Calculations on C₁₅H₁₉NO₅ (space group P1̄) with r2SCAN+rVV10 yield an average Bader charge of C of 0.20 e, an average Bader charge of H of 0.06 e, an average Bader charge of O of -0.90 e and an average Bader charge of N of 0.37 e.
Calculations on Co₂FeF₆ (space group P4₂/mnm) with r2SCAN+U yield an average spin moment per Co atom including induced moments of 3 μ_B and an average spin moment per Fe atom including induced moments of 4 μ_B.
With r2SCAN shifted to the HSE06 gap, we obtain for KBaAu3H6 (space group R3) a long-wavelength refractive index of 1.99, an optical permittivity ε_opt of 3.94, a refractive index at 589 nm of 2.12, a birefringence Δn at long wavelengths of 0.103, a birefringence at 589 nm of 0.177 and a νd of 9.1.
With DFT-r2SCAN, we obtain for Ca4Si2O7F2 (space group P21/c) an energy above the convex hull of 0.0 meV per atom, a cohesive energy per atom of 6.13 eV atom⁻¹ and a volumetric mass density of 3.00 g cm⁻³. When it is measured, the density is 2.98 g/cm³ (cuspidine, calculated from X-ray cell).